Crystal & Space group & Case & Functional & Remark & Change in the relaxed work of separation per Nb atom (its segregation energy from the crystal to the new surface, negative if it embrittles) [eV] & Relative change in the relaxed work of separation (from the pure crystal's) [%] \\
\hline
Ir & Fm$\bar{3}$m & cleavage fracture on a (111) plane decorated with Nb_Ir substitutional defects, Nb coverage 3.91 atoms nm⁻² or 1 per 4 primitive 1×1 cells, no net cell charge, cleavage through a 2.22 Å interlayer gap & RPBE on rescaled r2SCAN geometries & the same calculation in r2SCAN missed its lab check & 0.30 & 4.5 \\